Al(Me-amd)Cl2/RhAl(110) (Al/Rh termination), Me-amd: N,N'-dimethylacetamidinate
functional: detailed balance with unit sticking on rev-vdW-DF2
remark: this method missed its lab check on binding energies
common logarithm of the desorption rate coefficient k_des in s⁻¹ at 200 °C: 1.9
common logarithm of the desorption rate coefficient k_des in s⁻¹ at 300 °C: 5.2
common logarithm of the desorption rate coefficient k_des in s⁻¹ at 400 °C: 7.4